Calculations on the reaction Co(CH3)* + Cl* → CoCl(CH3)(g) at the added Co atom (originally bonded to 4 Cl) on (10-14) surface of CoCl2 with one extra CoCl2 unit (1.49 nm² supercell) with RPBE//r2SCAN+rVV10 (remark: not checked against measurements; another spin state is close in energy; its electronic state is in doubt) yield a desorption energy of the etch product of 0.51 eV. Calculations on dicobalt hexacarbonyl tert-butylacetylene adsorbed on β-Si3N4(0001) with 6.0 NH2 and 6.0 NH per nm² (molecular adsorption, coverage 0.67 nm⁻²) with r2SCAN+rVV10 yield a shortest nonbonded distance from adsorbate O to surface H of 2.42 Å and a largest change in Co-C bond length on adsorption of 0.011 Å. With B2GP-PLYP-D3(BJ)//ωB97X-D3(BJ), we obtain for the gas-phase dissociative electron attachment e⁻ + AlMe2F → AlMe2⁻ + F (remark: not checked against measurements) a thermochemical threshold energy at 0 K of 6.08 eV. With r2SCAN ΔSCF on r2SCAN+rVV10 geometries, we obtain for a Cl atom (bonded to Zr, and to Al of the surface) of intact adsorbed ZrCl4 on amorphous Al2O3 with 7.2 F per nm² (coverage 0.90 per nm²) (remark: its lab check passed, but had no case like this; one small patch, and a learned potential made the glass; the surface is metastable, as it has a lower form; a bond of the surface opens) a core-level Cl 2p3/2 binding energy (from the vacuum level of the adsorbate-free surface, calibrated to one measured line) of 205.57 eV. Calculations on H migration at Rh(110) (toward the bulk) (1.6 × 10¹⁴ H atoms/cm², from the preferred subsurface site in the top 2.15 Å to the preferred site 2.15–4.3 Å deep, tunneling not included) with rev-vdW-DF2 + harmonic transition-state theory yield a log10 of the rate constant in s⁻¹ (200 °C) of 7.8, a log10 of the rate constant in s⁻¹ (300 °C) of 8.7 and a log10 of the rate constant in s⁻¹ (400 °C) of 9.3. Calculations on the aqueous half-reaction [Mn(H2O)6]³⁺ + e⁻ ⇌ [Mn(H2O)6]²⁺ with r2SCAN-D4/SMD//B3LYP-D4 with no outer waters and a literature proton hydration energy (remark: the same calculation in ωB97M-V/SMD missed its lab check; the method's mean absolute error on like measurements is 0.26 V) yield a standard reduction potential vs SHE of 1.93 V. With RPBE ΔSCF on r2SCAN+rVV10 geometries, we obtain for a surface Ru atom (bonded to H and 9 Ru, and to C of the adsorbate; 1.2 Å below the adsorbate-free surface's top heavy atom) beside intact adsorbed CH3 on Ru(0001)-(2×2) with 0.25 ML of O in hcp sites (adsorbed at an areal density of 0.99/nm²) a core-level Ru 3d5/2 binding energy (from the Fermi level, calibrated to one measured line) of 279.65 eV and a core-level Ru 3d5/2 binding-energy shift (relative to the substrate's own line) of -0.34 eV. With PBE0-D3(BJ)/SMD//B3LYP-D4 with 12 explicit outer waters, we obtain for the aqueous equilibrium [Ge(OH)(H2O)2]⁺ ⇌ [Ge(OH)2(H2O)] + H⁺ (remark: the same calculation in ωB97M-V/SMD missed its lab check; the method's mean absolute error on like measurements is 2.2 log units) a pKa at 25 °C of -0.2. With ωB97M-V/SMD//B3LYP-D4, we obtain for the cleavage of the Si–N bond of the silicon nitride cluster model SiF3-N(SiH3)2 by HCl in aqueous solution (3 additional explicit water molecules, 1 M preassociated etchant, associative pathway) (remark: this method missed its lab check; ωB97M-V's Si-N barriers are far below those from measured etch rates) a Gibbs energy barrier at 25 °C (largest rise from the reactants or any minimum reached first) of 53.8 kJ/mol and a log10 of the Eyring rate per bond in s⁻¹ (25 °C, 1 mol/L of preassociated etchant) of 3.4. Calculations on the decomposition of surface-bound Si2H6 to surface-bound SiH3SiH2 and H on Mo(110) with 2.9 coadsorbed (CH3)3CN per nm² (supercell area of 1.75 nm²) with harmonic transition-state theory on RPBE//rev-vdW-DF2 (remark: an adsorbed state may be short-lived; the saddle is mainly another motion than the bond's breaking) yield a log10 of the backward rate constant in s⁻¹ (300 °C, per site at unit coverages) of -9.5. Calculations on the reaction Al(N(CH3)2)3(g) + Rh(CH2CHCH2)(CO)2(g) → RhAl(s) + CH3CHCH2(g) + HN(CH3)2(g) + 2 CH3NCH2(g) + 2 CO(g) with CCSD(T) with measured sublimation enthalpies and rev-vdW-DF2's formation energy of the solid yield a reaction enthalpy at 298 K of 0.88 eV. With DFT-r2SCAN, we obtain for amorphous indium zinc oxide (In:Zn = 1:2 in atomic ratio) with interstitial hydrogen (charge state q = +1, hydroxyl with r(O–In) = 2.17, 2.33, 2.34 Å and r(H···O) = 2.24 Å to the next O) (remark: a learned potential made the glass; this method's wavenumbers just missed their lab check) a harmonic O-H stretch wavenumber of 3658 cm-1, a O-H bond length of 0.970 Å and a Bader charge of H of 0.57 e.